According to PBE0, InAlBP3 in Cm has a calculated band-gap energy of 1.97 eV.